formula, system, theory, remark, segregation energy from substitutional solution in bulk iridium (negative when the solute is bound) [eV]
Mo at the Σ9 symmetric tilt grain boundary with [1-10] tilt axis and (114) habit plane in fcc Ir, "solute on the Ir site 2.9 Å away from the interface plane, boundary area of 1.25 nm² per solute atom", r2SCAN, this method missed its lab check, 0.03
Si at the Ir(111)/TaN(0001) coincidence interface with N-terminated WC-type TaN, "most stable interstitial site that displaces no host atom, one solute atom per 1.02 nm², matched at 16:13 surface cells, rotated by 13.9°, TaN strained by 2.7% and 2.7%", r2SCAN, "not checked against measurements; an idealized interface, with no sites tried inside the TaN", -0.94